{"compound": "CoNiGe2Si2", "space_group": "R-3m", "system": "+1.12% shear strain between [1-100] and [0001]", "method": "DFT-LDA", "density of states within about 0.2 eV of the Fermi energy [states/eV per atom]": 0.203, "E_strained − E_unstrained [meV per atom]": 0.294, "shear component of the stress tensor [GPa]": 0.632}
{"compound": "SrAl2Si2", "space_group": "#164", "method": "vdW-DF-C09", "density of states within about 0.2 eV of the Fermi energy [states/eV per atom]": 0.141}
{"compound": "MoRu2Co", "space_group": "#123", "system": "cell parameters taken from NbRu2Co", "method": "GGA-PBEsol", "density of states within about 0.2 eV of the Fermi energy [states/eV per atom]": 0.895, "avg. Fermi velocity v_F [10⁵ m/s]": 3.905, "largest atomic spin magnetic moment [Bohr magnetons]": 0.000}
{"compound": "Ni3C", "space_group": "R-3c", "method": "TPSS", "density of states within about 0.2 eV of the Fermi energy [states/eV per atom]": 0.642}
{"compound": "MnFePt", "space_group": "#156", "method": "r²SCAN", "density of states within about 0.2 eV of the Fermi energy [states/eV per atom]": 1.264, "avg. Fermi velocity v_F [10⁵ m/s]": 3.294}
{"compound": "Mn2CoPd", "space_group": "#123", "method": "DFT-LDA", "density of states within about 0.2 eV of the Fermi energy [states/eV per atom]": 0.612, "avg. Fermi velocity v_F [10⁵ m/s]": 2.835, "spin polarization near the Fermi level [%]": 48.16, "largest atomic spin magnetic moment [Bohr magnetons]": 3.425}
{"compound": "CoFe", "space_group": "#187", "method": "r2SCAN+rVV10", "remark": "doubtful: a missing or small moment may come from starting with too little spin, or none", "density of states within about 0.2 eV of the Fermi energy [states/eV per atom]": 1.664, "avg. Fermi velocity v_F [10⁵ m/s]": 2.645}
{"compound": "Pt2Si", "space_group": "P63/mmc", "method": "DFT-LDA", "density of states within about 0.2 eV of the Fermi energy [states/eV per atom]": 0.400}
{"compound": "HgSnSeTe", "space_group": "#160", "method": "GGA-PBEsol", "density of states within about 0.2 eV of the Fermi energy [states/eV per atom]": 0.401}
{"compound": "Mn2Co4GeSb", "space_group": "R-3m", "method": "DFT-LDA", "remark": "doubtful", "density of states within about 0.2 eV of the Fermi energy [states/eV per atom]": 0.614}
{"compound": "WSiO4", "space_group": "#123", "system": "pressure: 5 GPa", "method": "GGA-PBE", "density of states within about 0.2 eV of the Fermi energy [states/eV per atom]": 0.537}
{"compound": "AgCuSnSe3", "space_group": "#8", "system": "+1.5% strain along [100], no Poisson relaxation", "method": "GGA-PBEsol", "density of states within about 0.2 eV of the Fermi energy [states/eV per atom]": 0.094, "E_strained − E_unstrained [meV per atom]": 1.414, "uniaxial stress (+ tensile, − compressive) [GPa]": 1.327}
{"compound": "TiPdGe", "space_group": "#189", "method": "rev-vdW-DF2", "density of states within about 0.2 eV of the Fermi energy [states/eV per atom]": 0.496}
{"compound": "VWSe4", "system": "two-dimensional structure, cell parameters taken from NbWSe4", "method": "GGA-PBEsol", "density of states within about 0.2 eV of the Fermi energy [states/eV per atom]": 0.625}
{"compound": "TiHfCN", "space_group": "#8", "method": "GGA-PBE", "density of states within about 0.2 eV of the Fermi energy [states/eV per atom]": 0.318}
{"compound": "HfTlAlBi2", "space_group": "#115", "system": "-2.4% biaxial (100) strain at constant perpendicular cell length", "method": "DFT-LDA", "density of states within about 0.2 eV of the Fermi energy [states/eV per atom]": 0.684}